Calculations on the reaction O-Fe(C5H5)* + H2O + H2O → O-Fe(OH)* + CpH + H2O (co-reactant's ligand exchange; following O-H* + FeCp2 → O-Fe(C5H5)* + CpH; the grafted Fe is bonded to one O and one OH of the surface) on α-cristobalite SiO₂(101) with 4.9 Q3 silanols (single Si-OH) per nm² (surface supercell of 1.63 nm²) with transition-state theory on r2SCAN+rVV10 (remark: this method missed its lab check on barriers; the products lie above the transition state) yield a log10 k (s⁻¹) for barrier crossing from the adsorbed state, 100 °C of -2.0, a log10 k (s⁻¹) for barrier crossing from the adsorbed state, 200 °C of 1.0, a log10 k (s⁻¹) for barrier crossing from the adsorbed state, 300 °C of 2.9 and a log10 k (s⁻¹) for barrier crossing from the adsorbed state, 400 °C of 4.3.